Simulation summary

free-standing Hf0.5Zr0.5O2 slab (parent phase: polar orthorhombic Pca21, orientation: (001), cation layers: 6), polar axis c, Hf and Zr in alternate planes, with 1 × (O replaced by NH) on each face per 26 Å² cell, faces named by its polarization as cut | PBEsol on r2SCAN+rVV10 geometries (remark: not checked against measurements) | bulk energy of the parent phase with respect to monoclinic P21/c bulk 55.8 meV per cation
two-atom system of uncharged Co and Sn in free space, lowest electronic state found, head-on collision, vs. center-of-mass energy | scalar-relativistic LDA (remark: not checked against measurements) | minimum internuclear distance at a collision energy of 1 eV 1.747 Å | minimum internuclear distance at a collision energy of 3 eV 1.682 Å | minimum internuclear distance at a collision energy of 10 eV 1.536 Å | minimum internuclear distance at a collision energy of 30 eV 1.338 Å | minimum internuclear distance at a collision energy of 100 eV 1.090 Å | minimum internuclear distance at a collision energy of 300 eV 0.850 Å
layered hexagonal (held flat) Al0.83Sc0.17N with O on 6.25% of anion sites and compensating vacancies on 2.08% of cation sites, zero external stress, random alloy modelled by one Al39Sc8N45O3 SQS | DFT (PBEsol) (remark: not checked against measurements) | energy referenced to the wurtzite polymorph 99.1 meV per formula unit
clean TiN(100), C atom (bonded to 3 H and C; 2.8 Å above the adsorbate-free surface's top heavy atom; one of 2 alike) of intact adsorbed tBuCOOH, surface concentration Γ = 0.86 nm⁻² | r2SCAN ΔSCF on r2SCAN+rVV10 geometries (remark: its lab check passed, but had no case like this; at best metastable, as a reacted form is lower; the hole is probably overscreened in this small cell) | C 1s binding energy (referenced to the Fermi level, calibrated to one measured line) 285.90 eV
Ga3≡N• dangling bond near the Al2O3/Al0.25Ga0.75N(0001) interface, 1.0 Å into the Al0.25Ga0.75N from interface 2, the N face, (000-1), of Al0.25Ga0.75N against Al2O3, total charge 0, reaction: N• + H2 → N-H + H | r2SCAN+rVV10 (remark: one path at one site in one model; a doubtful saddle; no saddle lies above both ends; not checked against measurements) | energy of the transition state with respect to the neutral dangling bond plus free H2 0.38 eV
SiH2* dissociation to SiH* + H* over Si-terminated HfSi(210) (lattice constants b < c < a) | harmonic transition-state theory on optB88-vdW//rev-vdW-DF2 (remark: the same calculation in rev-vdW-DF2 missed its lab check on barriers) | log10 of the forward rate coefficient in s⁻¹ at 200 °C 7.6 | log10 of the forward rate coefficient in s⁻¹ at 300 °C 8.6 | log10 of the forward rate coefficient in s⁻¹ at 400 °C 9.3 | log10 of the reverse rate coefficient in s⁻¹ per surface site at 300 °C, for unit coverages of the reacting species 10.9
the reaction Cu(cod)* + O* → Cu* + cyclo[CH(O)CH2CH2CHCHCH2CH2CH]* on Cu(111), cod: 1,5-cyclooctadiene | r2SCAN+rVV10//rev-vdW-DF2 (remark: this method puts whole depositions too far uphill) | ΔE of reaction with adsorbates at infinite separation 1.03 eV
O loss from MoO2(OH)⁺ to give MoO(OH)⁺ in the gas phase | ωB97M-V//ωB97X-D3(BJ) (remark: not checked against measurements; unsure, as CCSD(T) disagrees) | ΔE_diss(0 K) 4.96 eV
amorphous HfO2 with 6.7 F per nm², top Hf atom (originally bonded to 5 F and 1 O) carrying 1 CH3 (the surface has 1 F fewer), 1.19 nm² cell | r2SCAN+rVV10 (remark: one patch of a glass that a learned potential made; the surface is metastable, as it has a lower form) | q_Bader(Hf) 2.65 e | net Bader charge of all ligands -0.50 e | outward relaxation of the Hf atom -0.03 Å | shortest Hf-surface bond distance, d_min 1.96 Å | remaining back-bond count of the Hf atom to the surface 5
IrCl3⁺ + O + 2e⁻ channel in electron ionization of gaseous IrOCl3 | r2SCAN-D4//ωB97X-D3(BJ) (remark: not checked against measurements; a ground state's spin is unsure) | thermochemical threshold at 0 K 13.36 eV
the gas-phase reaction SCl → S + Cl | a collision-limit estimate on r2SCAN-D4//PBE0-D3(BJ) (remark: not checked against measurements) | upper limit of log10 k∞ (k∞ in s⁻¹) at 200 °C -17.8 | upper limit of log10 k∞ (k∞ in s⁻¹) at 300 °C -12.1 | upper limit of log10 k∞ (k∞ in s⁻¹) at 400 °C -8.1
ZnInGaO4 in R3m, Mn on Ga's site | r2SCAN with HSE06 band edges (remark: such peaks were too low in GaN; this method missed its lab check on levels) | PL band maximum ħω_max for radiative capture of a CBM electron in charge state +1 1.01 eV
HfN in Fm-3m, Zn on N's site, rich limits set by the pure elements or spontaneous vacancies, ignoring other compounds | RPBE on r2SCAN geometries (remark: not checked against measurements) | solution energy of Zn under Hf-rich conditions, relative to bulk Zn 3.58 eV | solution energy of Zn under N-rich conditions, relative to bulk Zn 4.35 eV
PF3 on the Ni/Si-terminated (111) surface of NiSi | r2SCAN+rVV10//rev-vdW-DF2 (remark: the same calculation in rev-vdW-DF2 missed its lab check on binding energies) | harmonic-oscillator adsorption free energy at 10 Pa, 200 °C 0.12 eV | harmonic-oscillator adsorption free energy at 10 Pa, 300 °C 0.37 eV | harmonic-oscillator adsorption free energy at 10 Pa, 400 °C 0.61 eV
transition state in the aqueous cleavage of the Ge-H bond of GeH(SiH3)2-H (a cluster model of SiGe) by water, 3 further explicit waters, in pure water, direct path with no adduct; at this point: Ge-O forms, Ge-H breaks and 4 H transfers | ωB97M-V/SMD//B3LYP-D4 | WBI of the Ge–H bond to the leaving group 0.53 | IAO-derived charge of the germanium center 0.27 e | IAO atomic charge on the departing H atom -0.30 e | Wiberg index for the partially formed Ge-O bond 0.36
porous organosilicate glass (SiCOH) with a CH3:Si ratio of 2:3 (Si27C18O45H54 model), one Kr atom | transition-state theory on r2SCAN+rVV10 (remark: not checked against measurements; the glass is a bond-switching model; uncertain by an order of magnitude or more; a real film may be far more permeable; in some cells what the saddle joins is unconfirmed, or a lower path may be missing, or the top is approximate, as no saddle converged) | common logarithm of the infinite-dilution permeability in mol m⁻¹ s⁻¹ Pa⁻¹ at T = 25 °C (median of 5 supercells) -11.8 | common logarithm of the infinite-dilution permeability in mol m⁻¹ s⁻¹ Pa⁻¹ at T = 200 °C (median of 5 supercells) -12.5 | common logarithm of the infinite-dilution permeability in mol m⁻¹ s⁻¹ Pa⁻¹ at T = 400 °C (median of 5 supercells) -12.7